Calculated properties

compound; symmetry; functional; crystal density [g/cm³]; E_coh per atom [eV atom⁻¹]; total density of states (TDOS) at EF [per eV per atom]
hexagonal Pt₃Ta; P6₃/mmc, No. 194; r2SCAN; 20.39; 6.99; 0.45